MgP2 [I4_122, tetragonal] by MACE-MPA-0 (machine-learned potential) => cell volume per atom 22 Å³/atom
CuCr3 [Pm-3n, cubic] by OFR2 => electronic density of states near the Fermi level (within about 0.4 eV) 1.118 states/eV per atom
Au2CuLa [Cmcm, orthorhombic] by PBEsol => electronic density of states near the Fermi level (within about 0.4 eV) 0.462 states/eV per atom
NiPt3Fe2 [P4/mmm, tetragonal] by EAM (force field) => G_H 55.81 GPa, Hill-averaged Young's modulus 153.9 GPa, elastic stiffness constant C11 313.3 GPa, elastic stiffness constant C12 148.4 GPa, elastic stiffness constant C13 195.1 GPa, elastic stiffness constant C33 223.4 GPa
NiMnN [P2/m, monoclinic], (1,1) superlattice by SevenNet-0 (machine-learned potential) => G_H 41.19 GPa, Hill-averaged Young's modulus 114.6 GPa, highest phonon frequency at q = 0 for the cell used in the calculation 521.4 cm-1, Poisson's ratio (Voigt–Reuss–Hill average) 0.391, longitudinal wave velocity of the polycrystalline aggregate 5.606 km/s, v_t (polycrystal) 2.372 km/s
Mo2MnMgO8 [P2, monoclinic], (1,1) superlattice by PBEsol => heat of formation -2.2 eV/atom
MoGd2O2 [I4/mmm, tetragonal] by rMS-RPBEl => cell volume per atom 20 Å³/atom
GaAu3Se4 [I-42m, tetragonal] by PET-OMat-S (machine-learned potential) => elastic stiffness constant C44 20.87 GPa, highest phonon frequency at q = 0 for the cell used in the calculation 208.6 cm-1, Poisson's ratio (Voigt–Reuss–Hill average) 0.399, longitudinal wave velocity of the polycrystalline aggregate 3.254 km/s, v_t (polycrystal) 1.332 km/s, θ_D from elastic constants 152.0 K
FeWTa2 [P4/mmm, tetragonal] by PBEsol => net magnetization 0.2 μB per atom
Mg2Ca6CN [P4/mmm, tetragonal], (1,1) superlattice by TASK => electronic density of states near the Fermi level (within about 0.4 eV) 0.731 states/eV per atom
Co2CaSiGe [I4mm, tetragonal] by LDA => electronic density of states near the Fermi level (within about 0.4 eV) 0.548 states/eV per atom
ordered Cd0.75Mg0.25Se0.5S0.5 [R3m, rhombohedral], (4,4) superlattice by GW (G0W0@r2SCAN) => computed electronic band gap 1.8 eV
Cd3Nb [Pm-3m, cubic] by LDA => heat of formation 0.1 eV/atom
ZnMgPN3 [Cm, monoclinic], (1,1) superlattice by PBEsol => cell volume per atom 11 Å³/atom
Cs2LuScTe4 [R-3m], 1 + 1 superlattice by PET-OMat-S+D3(BJ) (machine-learned potential) => elastic stiffness constant C44 22.20 GPa, Poisson's ratio (Voigt–Reuss–Hill average) 0.250, longitudinal wave velocity of the polycrystalline aggregate 3.134 km/s, v_t (polycrystal) 1.809 km/s, θ_D from elastic constants 181.1 K
CuCo5 [P-6m2, hexagonal] by r²SCAN => electronic density of states near the Fermi level (within about 0.4 eV) 0.747 states/eV per atom, spin polarization near E_F -64.95 %, maximum atom-resolved spin moment 1.897 μB